First-principles data

m-HfO2(-111), clean surface, top Hf atom (originally bonded to 6 O), 1.31 nm² cell by r²SCAN+rVV10 -> net Bader charge on the Hf atom 2.69 e, shortest bond distance from the Hf atom to the surface 1.97 Å